Within B3LYP-D4/C-PCM with no outer waters, the aqueous [Ce(CHO₂)(H₂O)₇]²⁺ ion (dodecahedral, doublet, ligand bound by 1 carboxyl O; ligand, in any protonation state: formate) is found to have a bond length from Ce to the ligand's carboxyl O of 2.433 Å, a shortest bond length from Ce to water of 2.545 Å and a longest bond length from Ce to water of 2.616 Å.